Computed values

Formula; Symmetry; System; Method; Remark; Result
a-In-Zn-O (cation ratio In:Zn = 1:2); -; "In atom (bonded to 5 O; 3.69 Å from the defect) at an O vacancy (charge +2; the missing O was bonded to 3 Zn; nearest metals Zn at 2.1 Å, Zn at 2.2 Å, Zn at 2.8 Å, Zn at 2.8 Å and Zn at 3.2 Å)"; HSE06 on r²SCAN geometries; "such values missed their lab check, which had only other elements; a learned potential made the glass"; C_Q (e²qQ/h) of ¹¹⁵In 308 MHz
Ca-doped InAs (F-43m, 2.8×10²⁰ cm⁻³, 1.56% of In sites substituted); -; neutral dopants in a periodic supercell, undoped r2SCAN+rVV10 lattice parameters; DFT (r2SCAN); the same calculation in HSE06 missed its lab check; Δm*_opt/m*_opt due to SOC (undoped host, rigid bands, same p) 21 %
amorphous In-Ga-Zn oxide (In:Ga:Zn = 3:2:1); -; "O atom (bonded to 1 In and 2 Ga; 2.74 Å from the defect) at an O vacancy holding two H (charge 0; as two H on metals; the missing O was bonded to 1 In, 1 Ga and 1 Zn; nearest metals Ga at 1.8 Å, Zn at 1.9 Å, In at 2.2 Å, Ga at 3.2 Å and Ga at 3.5 Å)"; LAK on r²SCAN geometries; "such values missed their lab check; a learned potential made the glass"; ¹⁷O quadrupole coupling constant (C_Q) 4.88 MHz
alpha-Al2O3; R-3c; In on Al's site, net spin 1 μB at charge +1 and 0 μB at charge 0; DD-r²SCAN; -; "ΔQ in the one-dimensional configuration coordinate diagram (+1/0) 1.79 amu^½ Å; ΔR_max between charge states +1 and 0 0.15 Å"
SiH2(SiH3)-Br + H2O (aqueous Si-Br cleavage assisted by HF, cluster model of halogen-etched Si); -; 3 extra explicit H2O, [etchant] = 1 M, direct, adduct-free alternative to the lowest pathway found; LC-ωPBE-D3(BJ)/SMD//B3LYP-D4; "this method missed its lab check; rough, as a constrained structure stands in for a saddle"; activation free energy at 25 °C (largest rise from the reactants or any earlier minimum) 31.2 kJ mol⁻¹
the reaction SiH4* → SiH3* + H* on Si-terminated NiSi2(111) precovered with 5.2 CH2CHCH2 per nm²; -; 1.15 nm² cell; rev-vdW-DF2; "the layer has a lower arrangement that the search missed; the surface itself rearranges; the search may have missed a lower arrangement of the layer"; "d(Si–H) at the transition state for the bond being cleaved 1.71 Å; ν‡ (magnitude of the imaginary frequency, fixed slab) 606 cm^-1; net adsorbate charge at the transition state from Bader analysis -0.14 e; ZPE(TS) − ZPE(reactant state) -0.05 eV"
zinc monoselenide (ZnSe); -; C dopant on a Se site (CSe), q = -2; PBEsol (partly with r²SCAN force constants) + T-matrix; "not checked against measurements; the defect's scattering is probably a little low; a charged defect's resonance can depend on the cell's size"; minimum resonant phonon-scattering frequency, sharp or broad, from the phase shifts δ(ω) 2.9 THz
cubic Cu3Pt (1 1 1); Pm-3m; L12 phase, 17.0 Å slab (1×1, relaxed), cut at a 2.13 Å layer spacing, both faces with Cu and Pt outermost, Cu atom 2.10 Å under the outermost atom; DFT (r2SCAN); -; "outward displacement from the ideal bulk position 0.00 Å; lateral displacement relative to the bulk-terminated position 0.00 Å; QTAIM atomic charge 0.25 e; minimum Cu-Cu distance 2.578 Å"
O absorbed interstitially just beneath the RuAl(110) surface with Al/Ru termination; -; 4 O* per cell, areal density 5.3 nm⁻², weakest-binding one moved to its minimum-energy site in the first 2.15 Å under the surface, other O* staying adsorbed; rev-vdW-DF2; -; "max. host atom displacement (combined effect of all O in the cell) 0.69 Å; energy cost of the host-lattice distortion caused by all O atoms in the cell together 1.96 eV"
baddeleyite (zirconium(IV) oxide); -; Sr dopant on a Zr site (SrZr), charge -1, spin 1/2, about C1 symmetry, nucleus: O with 1 O at 2.09 Å and 4 Zr at 2.20 to 2.44 Å, 2.09 Å from the atom with the most spin; DD-PBE0 on HSE06 geometries; this charge is never the stable one; "Fermi contact hyperfine coupling a_iso of ¹⁷O -75.0 MHz; axial component of the ¹⁷O hyperfine tensor, (A∥ − A_iso)/2 -67.1 MHz; oxygen-17 quadrupole coupling constant (QCC) -6.41 MHz; net unpaired spin inside the atomic Voronoi polyhedron 0.414 electrons"
amorphous In-Ga-Zn oxide (In:Ga:Zn = 1:3:6); -; O atom (bonded to 1 In, 1 Ga and 1 Zn at 1.83 to 2.10 Å), defect-free, quenched sample 7; DFT (r2SCAN); "such values missed their lab check; a learned potential made the glass; the sign means little, as η is near 1"; "¹⁷O quadrupole coupling constant (C_Q) 4.13 MHz; EFG tensor asymmetry 0.95"
(110)-oriented NiF2 surface; -; reaction Ni(TMEDA)* + 2 F* → Ni vacancy + NiF2(TMEDA)(g) (TMEDA = tetramethylethylenediamine) at a top Ni atom (originally bonded to 5 F), surface unit cell of 1.20 nm²; rev-vdW-DF2//r²SCAN+rVV10; "not checked against measurements; another spin state is close in energy"; energy to desorb the etch product 5.05 eV
cubic rhodium aluminide (RhAl); Pm-3m; Pd dopant on a Rh site (PdRh), chemical potentials bounded by the elemental phases or spontaneous vacancy formation, competing compounds not considered; DFT (r2SCAN); not checked against measurements; "dissolution energy of Pd from bulk Pd (Rh-rich) 0.67 eV; dissolution energy of Pd from bulk Pd (Al-rich) -1.11 eV"
MoP; P-6m2; N migration by the interstitial mechanism, at the highest saddle for diffusion within the (001) plane, N next to 1 P and 2 Mo; DFT (r2SCAN); rough, from a coarse k-mesh; relaxation volume ΔV_rel 12.1 Å^3
OH-terminated amorphous SiO2 (4.1 OH nm⁻²); -; "reaction O-H* + O-Ta(NtBu)(NMe2)2* → (O)2Ta(NtBu)(NMe2)* + HNMe2 (later ligand exchange; following O-H* + Ta(NtBu)(NMe2)3 → O-Ta(NtBu)(NMe2)2* + HNMe2; the grafted Ta is bonded to one O of the surface), 1.45 nm² surface cell"; r²SCAN+rVV10; "not checked against measurements; one patch of a glass that a learned potential made"; ΔE_rxn,sep at the best site found 0.29 eV
Zn segregant at the N-terminated Rh(111)/TiN(111) coincidence interface; -; one impurity atom per 1.00 nm², near-coincidence match of 16:13 surface cells, in-plane rotation 13.9°, misfit accommodated by straining TiN -0.4% and -0.4%; DFT-PBEsol; "the same calculation in r2SCAN missed its lab check; an idealized interface, with no sites tried inside the TiN"; ΔW_sep per solute atom (Rice-Wang), solute on the Rh fracture surface, negative for embrittlement -0.30 eV
amorphous In-Ga oxide (In:Ga = 1:1); -; "Ga atom (neighbours O at 1.95, 1.95, 1.97 and 1.97 Å; H at 1.55 Å; nearest metal In at 2.82 Å; 1.55 Å from the defect) at interstitial H (charge -1; as H on metal; nearest metals Ga at 1.5 Å, In at 2.0 Å, In at 2.8 Å, Ga at 3.1 Å and In at 3.5 Å)"; LAK on r²SCAN geometries; "such values missed their lab check; a learned potential made the glass; usually not the lowest form at this charge"; "C_Q (e²qQ/h) of ⁷¹Ga -30.2 MHz; EFG tensor asymmetry 0.63"
wurtzite beryllium monoxide; P63mc; Ta interstitial defect (Ta_i); G₀W₀@r²SCAN + r²SCAN relaxation energies; "a lower state may be missing; not converged with the cell's size; spin-orbit coupling matters here, and is left out; less sure for a partly filled d or f shell; an unsure finite-size correction; the host's gap may be too narrow; not checked against measurements"; trap level E_t − E_v (−2/−3) 9.64 eV
zinc-blende InP; F-43m; Be on In's site next to P on In's site, charge +1, Cs symmetry, local vibrational mode: the 6th highest of 14 found about its light atoms, mostly of atoms other than the defect's Be and P, in a phonon gap; DFT (r2SCAN); "its lab check passed, but had no case like this; further local modes may be missing; the cell may be too small"; mode frequency (harmonic) 273 cm^-1
a-Ga-Zn-O (cation ratio Ga:Zn = 5:1); -; "Ga atom (bonded to 5 O; 2.90 Å from the defect) at an O vacancy holding two H (charge +2; as one H on metal and a hydroxyl; the missing O was bonded to 3 Ga; nearest metals Ga at 1.6 Å, Ga at 2.6 Å, Ga at 3.0 Å, Ga at 3.3 Å and Ga at 3.3 Å)"; LAK on r²SCAN geometries; "such values missed their lab check; a learned potential made the glass"; C_Q (e²qQ/h) of ⁷¹Ga -17.4 MHz
hydroxylated m-HfO2(-111) slab, 2.3 OH nm⁻² terminal and 2.3 OH nm⁻² bridging, after exchanging 3.1 OH per nm² for Cl; -; one impact of a neutral 50 eV Ar atom, normal impact, aimed 0.1 Å from the top Hf atom, perpendicular distances of the path 1.87 Å to O level with the top and 0.10 Å to Hf 1.0 Å below the top, slab temperature 0 K; r²SCAN molecular dynamics; "not checked against measurements; the pseudopotentials make the closest collision's repulsion too high; one trajectory, not a mean"; "number of original slab bonds still broken between the remaining atoms after relaxation 2; number of bonds created between the surviving slab atoms after relaxation 0.00"
a single Au adatom at a B step (with a triangular microfacet) of Co(0001); -; -; transition-state theory on RPBE; "the same calculation in r2SCAN+rVV10 missed its lab check on barriers; a lower route may have been missed; the prefactor is assumed, and may be tenfold off"; "exchange rate per path for step descent at 25 °C 4800 s⁻¹; exchange rate per path for step descent at 100 °C 220000 s⁻¹; exchange rate per path for step descent at 250 °C 1.8e+07 s⁻¹; exchange rate per path for step descent at 400 °C 2e+08 s⁻¹"
Aurivillius-phase SrBi2Ta2O9; Cmc21; Pt on Ta's site; G₀W₀@r²SCAN + r²SCAN relaxation energies; "spin-orbit coupling matters here, and is left out; less sure for a partly filled d or f shell; a charge may not be stable; the host's gap is unsure; not converged with the cell's size; not checked against measurements"; trap level E_t − E_v (0/−1) 1.06 eV
aqueous cleavage of the Ge-Ge bond of Ge(OGeH3)(GeH3)2-GeH3 (a cluster model of germanium under its native oxide) by water; -; +3 explicit H2O, pure H2O, associative; r²SCAN-D4/SMD//B3LYP-D4; this method missed its lab check; "Gibbs free energy of the reactant complex relative to the separated reactants at 25 °C 9.6 kJ mol⁻¹; ΔG of the first intermediate (adduct) vs. separated reactants at 25 °C 117.7 kJ mol⁻¹; ΔG‡ of TS2 (Ge–Ge scission, 25 °C) measured from the separated reactants 133.3 kJ mol⁻¹; relative free energy of the bond-cleaved second intermediate bearing a new group on its center (25 °C, sum of isolated reactants set to zero) 124.3 kJ mol⁻¹; G(product complex) − G(separated reactants) at 25 °C 19.0 kJ mol⁻¹"